{"compound": "BaKBAs2O8", "space_group": "Cc, no. 9", "method": "r2SCAN", "atomic volume [Å³ per atom]": 15.6}
{"compound": "BaRu2Ge2", "space_group": "Fddd", "method": "linear response in r2SCAN", "electron-phonon coupling strength": 0.20}
{"compound": "Mg4Te3Se", "space_group": "Pmn2_1, no. 31", "method": "r2SCAN", "K_0 [GPa]": 40}
{"compound": "2H-MoS2", "method": "TASK", "theoretical E_g^dir − E_g (TASK) [eV]": 0.70}
{"compound": "Sn2RuTm2", "space_group": "C2/m, no. 12", "method": "r2SCAN+rVV10", "K_0 [GPa]": 94}
{"compound": "Gd3SbO3", "space_group": "C2/m, no. 12", "method": "Boltzmann equation in r2SCAN", "remark": "without scattering by spins", "κ_L,max/κ_L,min (r2SCAN, 300 K)": 1.91, "lowest directional κ_L at room temperature (r2SCAN) [W/m-K]": 1.97, "isotropic average of the lattice thermal conductivity tensor at room temperature (Boltzmann transport, r2SCAN meta-GGA) [W/m-K]": 2.65}
{"compound": "Ga2AgAsSe2", "space_group": "I-4m2, no. 119", "method": "derived from AMSET without the carriers' screening of phonons (r2SCAN's bands fitted to HSE06's, with spin-orbit coupling), and from the phonons' Boltzmann equation (r2SCAN+rVV10)", "figure of merit zT at 600 K and optimal electron doping, with κ_l scaled from its 300 K value": 0.426}
{"compound": "Ba2YInSe5", "space_group": "Cmc21", "method": "r2SCAN", "total magnetic moment per atom [μB per atom]": 0.00}
{"compound": "InPtSr(100) slab", "space_group": "Pnma, no. 62", "method": "r2SCAN+rVV10", "WF [eV]": 2.56}
{"compound": "BaGa4O7", "space_group": "C2/c", "system": "(31-1) surface", "method": "r2SCAN", "valence band maximum below the vacuum level [eV]": 6.40}
{"compound": "AlHgSbTe", "space_group": "R3m, no. 160", "method": "r2SCAN+rVV10", "κ_L along a at room temperature (BTE, r2SCAN) [W/m-K]": 1.98, "r2SCAN lattice thermal conductivity κ_L in the b direction at room temperature from the phonon Boltzmann equation [W/m-K]": 1.98, "lattice thermal conductivity along the c axis at room temperature (BTE, r2SCAN) [W/m-K]": 1.00, "cutoff MFP giving half of the total lattice thermal conductivity at room temperature by the BTE with the r2SCAN meta-GGA [nm]": 12.6, "isotope-pure κ_ph at room temperature, averaged over directions (BTE, r2SCAN) [W/m-K]": 1.66, "four-phonon (4ph) share of scattering among the phonons responsible for heat transport at room temperature from the Peierls–Boltzmann equation in r2SCAN [%]": 31.0}
{"compound": "Ag2TeS", "space_group": "Cmc21", "method": "Boltzmann equation in r2SCAN+rVV10", "mean fractional phonon linewidth ⟨Γ/ω⟩ at room temperature from vdW-corrected r²SCAN [%]": 12.4}
{"compound": "AlCd2CuTe4", "space_group": "I-42m, no. 121", "system": "temperature: 300, grain: 50", "method": "r2SCAN+rVV10", "largest principal value of the r2SCAN BTE lattice thermal conductivity tensor at room temperature [W/m-K]": 4.62, "isotope-pure κ_ph at room temperature, averaged over directions (BTE, r2SCAN) [W/m-K]": 4.36, "four-phonon (4ph) share of scattering among the phonons responsible for heat transport at room temperature from the Peierls–Boltzmann equation in r2SCAN [%]": 19.2, "cutoff MFP giving half of the total lattice thermal conductivity at room temperature by the BTE with the r2SCAN meta-GGA [nm]": 97.2, "κ_L along a at room temperature (BTE, r2SCAN) [W/m-K]": 4.62, "r2SCAN lattice thermal conductivity κ_L in the b direction at room temperature from the phonon Boltzmann equation [W/m-K]": 4.62}
{"compound": "ZnLiRbO2", "space_group": "I-4m2, no. 119", "method": "r2SCAN+rVV10", "total magnetic moment per atom [μB per atom]": 0.00}
{"compound": "InZr3N", "space_group": "Cmcm, no. 63", "method": "linear response in r2SCAN", "electron-phonon coupling strength": 0.34}
{"compound": "B8 BeSe", "method": "HSE06", "N_v*K* for holes (HSE06)": 4.3, "minimum effective mass of holes over all directions at the HSE06 level [mₑ]": 0.16, "HSE06 hole effective mass along the heaviest direction [mₑ]": 2.68, "minimum vertical separation between the two highest valence bands near the VBM (HSE06) [eV]": 0.35, "assured hole Fermi surface complexity factor (HSE06)": 4.3, "assured hole DOS mass m_dh calculated with the HSE06 hybrid functional [mₑ]": 1.14}